Computed values

bismuth scandate (R3c) / DFT (PBEsol) / calculated band gap 3.07 eV
Cd4S2TeSe (P-4m2), 2 + 2 superlattice / DFT (PBEsol) / E_f -0.52 eV atom⁻¹
AlInMnNi (P4mm), 1 + 1 superlattice / PW91 / density of electronic states g(E) within roughly 0.4 eV on either side of the Fermi level 0.543 states/eV per atom / degree of spin polarisation around EF -10.21 % / largest local magnetic moment (spin contribution) 2.755 μB
Zn4TeSSe2 (P3m1), 1 + 1 superlattice / DFT-LDA / volume 21.9 A^3/atom
LaPd2Ga2 (P4/nmm) / PET-MAD-S 1.6 (machine-learned potential) / E_f -0.89 eV atom⁻¹
TaSiC2 (P63mc) / DFT (PBEsol) / lattice parameter a 3.205 Å / lattice parameter c 10.98 Å / mass density 7.926 g/cc / average distance from each atom to its closest neighbor 1.958 Å / mean separation ⟨d⟩ between tantalum and its 4 closest neighbors 2.073 Å
Sr2ZrTiO6 (P4/mmm), 1 + 1 superlattice / r2SCAN meta-GGA / volume 13.2 A^3/atom
Ga4PAsBi2 (Cm) / DFT-LDA (remark: doubtful: it includes the strain energy of another functional's geometry) / E_f -0.04 eV atom⁻¹